DFT results

According to r2SCAN+U, CuMn2(PO4)2 (P-1) has an elastic constant (C24) of 7.5 GPa, an elastic constant (C25) of 10.5 GPa, an elastic constant (C26) of -11.7 GPa, an elastic constant (C34) of 17.4 GPa, an elastic constant (C35) of 17.5 GPa and an elastic constant (C36) of -4.6 GPa.

At the DFT (r2SCAN) level, the yttrium silver titanium oxide YAg3Ti4O12 (Im-3) shows an elastic constant (C11) of 320 GPa, an elastic constant (C12) of 160 GPa and an elastic constant (C44) of 97.7 GPa.